Computed values

With LAK on r2SCAN geometries, we obtain for an O atom (bonded to 2 In and 2 Zn; 2.85 Å from the defect) at an O vacancy (charge +2; the missing O was bonded to 1 In and 3 Zn; nearest metals Zn at 2.2 Å, Zn at 2.2 Å, Zn at 2.3 Å, In at 2.4 Å and Zn at 3.0 Å) in a-InGaZnO (In:Ga:Zn = 1:3:6) (remark: such values missed their lab check; a learned potential made the glass; includes a lasting rearrangement of the glass) an oxygen-17 quadrupolar coupling C_Q of -2.34 MHz.
Calculations on P hopping between interstitial positions in CoSi2 (space group Fm-3m) (ground state P on a Co site with the Co atom pushed out, 1 bar each of PH3 and H2, dilute limit, no compound formation) with r2SCAN+rVV10 + harmonic transition-state theory on rescaled r2SCAN geometries and vibrations (remark: not checked against measurements; reaching this path from the most stable site may cost more) yield a common logarithm of the permeability coefficient in atoms per metre per second at 100 °C of -27.3, a common logarithm of the permeability coefficient in atoms per metre per second at 400 °C of -4.7 and a common logarithm of the permeability coefficient in atoms per metre per second at 800 °C of 6.0.
Calculations on an In atom (bonded to 5 O; 3.06 Å from the defect) at interstitial H (charge -1; as a hydroxyl; nearest metals Ga at 2.4 Å, In at 2.7 Å, In at 2.7 Å, In at 2.9 Å and In at 3.1 Å) in amorphous In-Ga-Zn oxide (In:Ga:Zn = 4:1:1) with HSE06 on r2SCAN geometries (remark: such values missed their lab check, which had only other elements; a learned potential made the glass; metals trap two of the electrons, and in HSE06 such forms are almost never as stable as charge +1; includes a lasting rearrangement of the glass) yield a ¹¹⁵In quadrupolar coupling constant C_Q of -244 MHz.
With r2SCAN+rVV10, we obtain for initially bare Rh(111), after adsorbing 8.0 Cl per nm² (0.75 nm² cell) (remark: r2SCAN+rVV10's magnetism here may be an artefact) a Bader charge averaged over added chlorine atoms that occupy fcc hollow sites and bind 3 Rh each of -0.38 e and a mean bond length d_Cl–Rh of an fcc-site Cl adatom bonded to 3 Rh of 2.504 Å.
Calculations on a loss peak (mostly the symmetric C-H stretch of CH3 bonded to O) in the infrared difference spectrum (after less before, reacting groups only, field normal to the surface, 20 cm-1 line width) of the step O-Hf(OMe)3* → O-HfH(OMe)2* + H2C=O (earlier: Hf(OMe)4 monomer binds at O-H and loses OMe as MeOH) on OH-terminated α-cristobalite SiO2(101) with 4.9 single Si-OH groups per nm² (cell area 1.6 nm²) with r2SCAN+rVV10 (remark: not checked against measurements; the product may have lower forms) yield an infrared (IR) absorption intensity lost per simulation cell, as for one line of the same height of 72 km/mol.
With r2SCAN+rVV10, we obtain for a free-standing (100) slab of polar orthorhombic (Pca21) Hf0.5Zr0.5O2 with 3 cation layers (polarization along the c axis, alternating Hf/Zr layers, bare surfaces) (remark: not checked against measurements) a bulk energy difference ΔE, parent phase minus monoclinic (P21/c) phase of 38.7 meV per cation.
With r2SCAN meta-GGA, we obtain for an O atom (bonded to 3 In and 1 Zn; 3.02 Å from the defect) at interstitial H (charge -1; as a hydroxyl; nearest metals In at 2.7 Å, In at 2.8 Å, Zn at 2.9 Å, In at 3.2 Å and In at 3.3 Å) in a-InGaZnO (In:Ga:Zn = 10:1:1) (remark: not checked against measurements; a learned potential made the glass; it may ionize in a larger cell; metals trap two of the electrons, and in HSE06 such forms are almost never as stable as charge +1; without the cell's charged background, about 0.2 eV higher per unit of positive charge; with the core hole its sign may differ) an initial-state O 1s core-level binding energy shift relative to the O average in the defect-free film of 0.09 eV and a ΔE_B(O 1s, initial state) with respect to the same site in the defect-free cell of -0.20 eV.
With HISS, we obtain for As on Ge's site next to Bi on Ge's site in diamond-cubic Ge (space group Fd-3m) (net spin 0 μB at charge +2 and 1 μB at charge +1) (remark: one charge is never the lowest (negative U); the pair isn't bound at some charges; such barriers missed their lab check, and real ones can be far lower) a hole capture barrier E_b (classical, CCD, initial charge state q = +1) of 0.14 eV.
With PBEsol on r2SCAN geometries, we obtain for gallium interstitial in amorphous W4N (inserted into the largest voids, then relaxed, average over sites) (remark: the same calculation in r2SCAN missed its lab check; a learned potential made the glass; the glass settled further at some sites; single hops understate the barrier to diffusion) a smallest single-jump activation barrier of 1.40 eV and an insertion energy at the transition state of the easiest hop, with respect to bulk Ga of 1.95 eV.
With HISS, we obtain for a V_Si-3H complex near the Si3N4/Si(001) interface (depth in Si = 3.8 Å, relative to interface 1) (remark: one site in one model; the defect moves or rebonds away from this site; includes a wider rearrangement of the stack; the carrier is trapped on other atoms nearby; not checked against measurements) an E_B (positive = exothermic binding) from 3 atomic H, same charge 0 on both sides of the reaction of 9.01 eV and a binding energy relative to 3 free H atoms (positive if bound), Fermi level at mid-gap of Si of 9.01 eV.
Calculations on the reaction La-O + CH3OH → La-OCH3 + H-O of one molecule with one La-O bond in amorphous La2O3 (at one 2.48 Å bond picked as typical, with the attacked La bonded to 7 O, and the leaving O to 4 La at angles of 93°, 98° and 103° to the bond) with PBE0-D3(BJ) on r2SCAN+rVV10 geometries (remark: a learned potential made the glass; the molecule falls apart with no barrier; the attacked bond doesn't fully break) yield a theoretical Γ–Γ gap of the periodic cell in the product configuration of 5.33 eV.
Calculations on an O atom (bonded to 1 Ga and 2 Zn; 3.01 Å from the defect) at interstitial H (charge -1; as H on metal; nearest metals Zn at 1.7 Å, Ga at 1.8 Å, Zn at 2.2 Å, Zn at 3.0 Å and Zn at 3.1 Å) in a-Ga-Zn-O (cation ratio Ga:Zn = 1:5) with HSE06 on r2SCAN geometries (remark: such values missed their lab check; a learned potential made the glass; usually not the lowest form at this charge; the sign means little, as η is near 1) yield an oxygen-17 quadrupolar coupling C_Q of 3.22 MHz.
With RPBE on r2SCAN geometries, we obtain for a recoiling Si atom in Si3N4 (β-Si3N4 structure, bonded to 4 N, 182-atom cell at 0 K, kicked about 3° off [0001], 31° from pointing at a bonded neighbour, on a line that passes 0.1 Å from the Si atom 2.9 Å ahead, one trajectory after a recoil of 106 eV) (remark: not checked against measurements) a stored energy of the relaxed damage of 17.47 eV.
Calculations on N on As's site next to Te on As's site in zinc-blende GaAs (space group F-43m) (charge +1, Cs symmetry, local vibrational mode: the highest of 3, mainly a stretch of Ga-N) with r2SCAN meta-GGA yield a ν_harm(¹⁵N) − ν_harm(¹⁴N) for isotopic substitution of the defect N of -15.3 cm-1.
Calculations on an ordered monolayer of the carboxylic acid C13H23F3O2 (R-COOH → RCOO* + ½ H2, R = 12,12,12-trifluorododecyl) on pristine (111) facet of Ir (surface density 4.49 molecules per nm², 2 in each cell) with rev-vdW-DF2 (remark: this kind of calculation missed its lab check) yield a film thickness from the topmost atom of the uncoated substrate to the topmost atom of the monolayer, ignoring hydrogen of 15.8 Å.
Calculations on the aqueous-phase F⁻ attack that cleaves the Si–N bond of the SiN_x model cluster SiF3-NHSiH3 (4 additional explicit water molecules, 1 M etchant, associative mechanism) with ωB97M-V/SMD//B3LYP-D4 (remark: this method missed its lab check; ωB97M-V's Si-N barriers are far below those from measured etch rates) yield a gas-phase electronic component of the free-energy barrier at 25 °C of 91.8 kJ/mol, a continuum solvation contribution to the Gibbs energy of activation at 25 °C of -46.3 kJ/mol, a zero-point vibrational energy (ZPVE) contribution to the Gibbs energy of activation at 25 °C of -7.3 kJ/mol, a thermal enthalpy correction to ΔG‡ (excluding ZPE) at 25 °C of -6.3 kJ/mol and a −TΔS contribution to ΔG‡ at 25 °C of 13.9 kJ/mol.